DFT results

Within LDA, ilmenite-type ZnTiO3 (R-3) (+2.25% uniaxial strain along [0001]) is found to have a computed lowest direct band-gap energy E_dir of 2.959 eV. Measurements on unstrained ZnTiO3 (R-3) find a band gap of 3.06 eV.

CaAg2SiS4 (I-42m, no. 121) was studied in HSE06, where its computed lowest direct band-gap energy E_dir equals 3.166 eV.

Within HSE06, Li2SiS3 (Cc, no. 9) is found to have a computed lowest direct band-gap energy E_dir of 4.343 eV, a Hill-averaged shear modulus GH of 18.72 GPa, a Young's modulus E in the Hill approximation of 48.11 GPa, a νH of 0.285, a longitudinal wave speed cL in a polycrystal of 5.627 km s⁻¹ and a polycrystalline shear wave velocity of 3.087 km s⁻¹.

NaAg3ZrSe4 (P-43m, no. 215) (-2% biaxial strain parallel to (111)) was studied in HSE06, where its computed lowest direct band-gap energy E_dir equals 2.641 eV.

AuCdI3 (C2/m) was studied in rVV10, where its computed lowest direct band-gap energy E_dir equals 0.853 eV.

Within mTASK, Al3PSb2 (P3m1, no. 156) (+1.6% strain along the [0001] axis, no transverse cell relaxation) is found to have a computed lowest direct band-gap energy E_dir of 1.798 eV.

Within r2SCAN, SrCaGe2Se4 (P2/m, no. 10) (+1.2% biaxial strain parallel to (001)) is found to have a computed lowest direct band-gap energy E_dir of 1.572 eV.

Within r2SCAN, RbAgSe (P4/nmm) is found to have a computed lowest direct band-gap energy E_dir of 0.949 eV.

Ca4AsPO (I4mm, no. 107) was studied in M05-2X, where its computed lowest direct band-gap energy E_dir equals 4.678 eV.

SrPbF6 (strontium hexafluoroplumbate(IV)) (R-3, no. 148) (same cell size and shape as BaPbF6) was studied in WC, where its computed lowest direct band-gap energy E_dir equals 3.099 eV.

AsNbO4 (I4_1/a, no. 88) was studied in vdW-DF3-opt1, where its computed lowest direct band-gap energy E_dir equals 2.120 eV.

Within HISS, RbAgAu2Se2 (C2/m, no. 12) is found to have a computed lowest direct band-gap energy E_dir of 2.853 eV.

Within DSH, CaCdZn2Te4 (R3m, no. 160) is found to have a computed lowest direct band-gap energy E_dir of 2.128 eV.

Within DD-RSH-CAM, Zn2SSe (R3m, no. 160) is found to have a computed lowest direct band-gap energy E_dir of 3.079 eV.

In3Ga3AlP7 (R3m, no. 160) was studied in HSE06, where its computed lowest direct band-gap energy E_dir equals 1.706 eV.

Within GW (G0W0 from HSE06), chalcopyrite copper thiogallate (I-42d, no. 122) (-1.5% biaxial strain parallel to (001)) is found to have a computed lowest direct band-gap energy E_dir of 2.164 eV. As measured, unstrained CuGaS2 (I-42d) has a band gap of 2.4 eV.

Within HSE06, B7P2Bi3Sb2 (R3m) (at 5 GPa) is found to have a computed lowest direct band-gap energy E_dir of 0.942 eV.

Within MS0, MgCO3 (P321) (+2% uniaxial strain along [0001], other dimensions held) is found to have a computed lowest direct band-gap energy E_dir of 5.986 eV.

RbAg2RhF6 (R-3, no. 148) (+1.6% biaxial strain parallel to (11-20)) was studied in SCAN+rVV10, where its computed lowest direct band-gap energy E_dir equals 2.224 eV.

Within EV93, Ag2SiSe3 (P2_1/c, no. 14) (uniaxial [010] strain of -2.4%) is found to have a computed lowest direct band-gap energy E_dir of 1.413 eV.

Within DD-RSH-CAM, GaAl2P2Sb (I-4m2, no. 119) is found to have a computed lowest direct band-gap energy E_dir of 1.775 eV.

Mg3Cd2ZnS6 (P-4m2, no. 115) was studied in SCAN0, where its computed lowest direct band-gap energy E_dir equals 4.272 eV.

BaLaNO (R3m, no. 160) was studied in r2SCAN, where its computed lowest direct band-gap energy E_dir equals 1.237 eV.

Sb2Se3 (diantimony triselenide) (P-1, no. 2) (same cell size and shape as Sb2S3) was studied in HSE06+D3(BJ), where its computed lowest direct band-gap energy E_dir equals 1.564 eV. When unstrained Sb2Se3 (phase not stated) is measured, the smallest direct gap is 1.17 eV (polycrystal, stoichiometric).

Within r²SCAN0, InGa3P3As (R3m, no. 160) (-1.5% biaxial strain parallel to (0001)) is found to have a computed lowest direct band-gap energy E_dir of 2.120 eV.

BaZnBO3F (P-6, no. 174) was studied in HSE06, where its computed lowest direct band-gap energy E_dir equals 6.098 eV.

AlPbO3 (P-31m, no. 162) (+1% strain along the [11-20] axis, no transverse cell relaxation) was studied in HSE12, where its computed lowest direct band-gap energy E_dir equals 1.727 eV.

B2Al4AsSb5 (P3m1) (+2.25% shear strain between [0001] and [1-100]) was studied in HSE06, where its computed lowest direct band-gap energy E_dir equals 0.382 eV.

Within HISS, Sr3BiBr3 (Pm-3m, no. 221) is found to have a computed lowest direct band-gap energy E_dir of 2.466 eV, an orientationally averaged effective hole mass (harmonic average) of 0.343 m₀, a Hill-averaged shear modulus GH of 17.22 GPa, a Young's modulus E in the Hill approximation of 42.56 GPa, a c11 of 65.32 GPa and a c12 of 7.65 GPa.

Within DSH+SOC, MgCdHgZnS4 (Pm, no. 6) is found to have a computed lowest direct band-gap energy E_dir of 2.865 eV.

BeHg2Zn2Te5 (R3m) was studied in HSE06, where its computed lowest direct band-gap energy E_dir equals 0.917 eV and its orientationally averaged effective hole mass (harmonic average) equals 0.207 m₀.

Within LDA, RhPSe (P2_13, no. 198) is found to have a computed lowest direct band-gap energy E_dir of 1.494 eV.